Calculated properties

## AuSb (Fm-3m), neutral Sb-on-Au antisite, 32-atom cell
AM05 results
remark: doubtful
density of states within about 0.4 eV of the Fermi level: 0.507 states/eV per atom